formula; symmetry; case; theory; remark; result
ScPd7Ge2; I4/mmm; (100) surface, 4.0 Å film; hybrid DFT (HSE06); doubtful; electronic DOS in a window of about ±0.2 eV centered on the Fermi energy 0.324 states/eV per atom
Ba2PtNi; R3m; (11-20)-oriented surface, 4.3-Å-thick slab; hybrid DFT (HSE06); -; "electronic DOS in a window of about ±0.2 eV centered on the Fermi energy 0.614 states/eV per atom; spin polarization around the Fermi energy -4.74 %; maximum site-projected spin moment 0.888 μB"
KGa; Pnma; (001) surface, 12.7 Å film; DFT-PBEsol; doubtful; electronic DOS in a window of about ±0.2 eV centered on the Fermi energy 0.537 states/eV per atom
Sc2SbTe; P4/mmm; (110)-oriented surface, 5.8-Å-thick slab; DFT (LDA); -; electronic DOS in a window of about ±0.2 eV centered on the Fermi energy 0.653 states/eV per atom
SrAu2ZnGa; I-4m2; -; TASK; -; electronic DOS in a window of about ±0.2 eV centered on the Fermi energy 0.391 states/eV per atom
BaIrRh2In4; R-3m; (10-10)-oriented surface, 6.5-Å-thick slab; TM; -; electronic DOS in a window of about ±0.2 eV centered on the Fermi energy 0.722 states/eV per atom
Ti2Pd2In; -; (100) surface slab, approximately 11 Å thick, indexed in the ordered unit cell, with Pt on the outermost Pd sites; DFT-PBEsol; doubtful: the cells may be in different spin or electronic states, so their differences needn't come from the stated change; electronic DOS in a window of about ±0.2 eV centered on the Fermi energy 1.100 states/eV per atom
Ti6PtGe2; P-62m; (10-10) surface, 18.6 Å film; hybrid DFT (HSE06); -; electronic DOS in a window of about ±0.2 eV centered on the Fermi energy 0.756 states/eV per atom